| compound | space group | theory | formation enthalpy [eV per atom] |
|---|---|---|---|
| C₇H₇IO₄ | P-1 | r²SCAN+D3(BJ) | -0.5 |